Simulation summary

formula, symmetry, theory, energy of formation [eV/atom]
CdSmCsSe3, "Cmcm, No. 63", r²SCAN+rVV10, -1.61
V5Te8, "C2/m, No. 12", r²SCAN, -0.56